Computed values

rev-vdW-DF2//r2SCAN+rVV10 gives octafluorocyclobutane adsorbed on bare monoclinic HfO2(-111) (coverage 0.76 per nm², intact) (remark: not checked against measurements) an E_ad (negative values indicate attraction to the surface) of -0.41 eV. r2SCAN meta-GGA predicts that Zn at the Σ5 (210)[001] symmetric tilt grain boundary in fcc Cu (one solute atom per 0.86 nm²) (remark: only its sign was checked against measurements) has a free-surface minus interface segregation energy per solute atom (Rice-Wang, negative = embrittling), with the most stable site on either fracture surface of -0.18 eV and a change in work of separation per area, solute in the most favourable surface site on either side of the fracture of -0.03 J/m².